{"compound": "trigonal SSe4TeZn6", "space_group": "P3m1, No. 156", "method": "DFT-PBEsol", "formation energy [eV/atom]": -0.62}
{"compound": "cubic Au7Pd", "space_group": "Fm-3m, No. 225", "method": "MACE-MPA-0 (machine-learned potential)", "bulk elastic modulus [GPa]": 140}
{"compound": "CaPb3Ga4O10", "space_group": "P1", "method": "DFT-PBEsol", "average distance from Pb to its 7 nearest neighbors [Å]": 2.596}
{"compound": "orthorhombic AlO4VZn", "space_group": "Imma, No. 74", "method": "CHGNet 0.3.0 (machine-learned potential)", "bulk elastic modulus [GPa]": 142}
{"compound": "tetragonal AgMgSn2", "space_group": "P4/mmm, No. 123", "method": "PET-OMAD-S (machine-learned potential)", "polycrystalline shear modulus in the Voigt-Reuss-Hill approximation [GPa]": 8.04, "Hill-averaged Young's modulus [GPa]": 23.02, "elastic tensor component C11 [GPa]": 63.73, "elastic tensor component C12 [GPa]": 60.26, "elastic tensor component C13 [GPa]": 44.86, "elastic tensor component C33 [GPa]": 76.97}
{"compound": "BaHfP2", "space_group": "R-3m", "method": "DFT-PBEsol", "formation energy [eV/atom]": -1.16}
{"compound": "tetragonal CaNiSi2Zn", "space_group": "I-4m2, No. 119", "method": "PBEsol+DMFT", "largest long-lived d-shell local moment in the paramagnetic state [μB]": 0.047, "largest instantaneous d-shell magnetic moment [μB]": 0.943, "mass enhancement factor": 1.125}
{"compound": "defect chalcopyrite Ga2MnS4", "system": "(001)-plane biaxial strain: +3%", "method": "DFT-PBEsol", "remark": "without LO-TO splitting", "highest-frequency Γ mode without LO–TO splitting [1/cm]": 348}
{"compound": "tetragonal AsIn4PSb2", "space_group": "I-4, No. 82", "method": "MACE-MPA-0 (machine-learned potential)", "bulk elastic modulus [GPa]": 46}
{"compound": "In3GaP3Sb", "space_group": "Pmm2", "method": "DFT-PBEsol", "volume per atom [Å^3/atom]": 25.9}
{"compound": "rhombohedral AsLi2Na", "space_group": "R3m, No. 160", "method": "MACE-MPA-0 (machine-learned potential)", "elastic tensor component C44 [GPa]": 8.25, "Poisson's ratio (Voigt–Reuss–Hill average)": 0.243, "longitudinal wave velocity of the polycrystalline aggregate [km s⁻¹]": 4.754, "polycrystalline transverse sound velocity [km s⁻¹]": 2.771, "Θ_D (elastic) [K]": 328.2}
{"compound": "monoclinic Au3Sn4", "space_group": "C2/m, No. 12", "method": "DFT (LDA)", "remark": "doubtful: it includes the strain energy of another functional's geometry", "formation energy [eV/atom]": -0.20}